r2SCAN meta-GGA predicts that Ru substituting for Ni at the Σ7 (321)[-111] symmetric tilt grain boundary in CsCl-type NiAl (3.26 solute atoms per nm²) has a smallest distance between an ruthenium atom and any aluminum atom of 2.44 Å, a smallest distance between an ruthenium atom and any nickel atom of 2.77 Å, a Q_Bader of solute Ru of -2.62 e and a change in grain boundary normal expansion with respect to the clean boundary of 0.01 Å.
r2SCAN meta-GGA predicts that Ru substituting for Al at the Σ5 (310)[001] symmetric tilt grain boundary in L12 Al3Sc (1.89 solute atoms per nm²) has a smallest distance between an ruthenium atom and any aluminum atom of 2.47 Å, a smallest distance between an ruthenium atom and any scandium atom of 3.11 Å and a change in grain boundary normal expansion with respect to the clean boundary of -0.09 Å.